Computed values

[r2SCAN] TiPd₅In₄ in Cmmm: ΔH_f = -0.55 eV per atom
[r2SCAN] NdMgAlGeTe₂ in R3̄m: cell volume per atom = 28.2 A^3/atom
[r2SCAN] Ca₃Co₂PdN₂ in P4̄m2: ΔH_f = -0.68 eV per atom
[r2SCAN+rVV10, against HSE06's band edges] K₃BiO in C2/m, point defect Hᵢ: distance of the deepest charge transition level from the closer band edge = 0.45 eV, donor ionization energy ΔE_D from the conduction band edge = 0.49 eV, acceptor ionization energy = 0.45 eV, H⁺ interstitial formation energy at the valence band edge = 0.57 eV
[r2SCAN] Zr₄CuAl₇ in P3̄m1: net magnetic moment μ = 0.09 μB/atom
[r2SCAN] Hf6Sn3C4 in P63/mmc: cell volume per atom = 16.4 A^3/atom
[r2SCAN+rVV10] Mg2CdTe3 in P42/mmc, (212) surface: surface energy γ = 0.27 J/m²
[r2SCAN] MgScGaO₄ in P2/m: B_0 = 171 GPa
[RPBE] PdCu₅Au₆ in P4/mmm, (001) surface plane, slab: large: O adsorption energy (RPBE) = 2.91 eV, ΔE_ads(OOH) at the RPBE level = 4.50 eV, ΔE_O* − ΔE_OOH* from RPBE = -1.60 eV
[r2SCAN] ordered PdGe₀.₅Si₀.₅ in P2₁/m, (111) surface plane: work function Φ = 4.76 eV
[PBEsol] TiTaCo in I4mm, (103) surface plane: surface energy γ = 2.31 J/m²
[r2SCAN] CaGa₂Te₄ in I4̄: ΔH_f = -0.77 eV per atom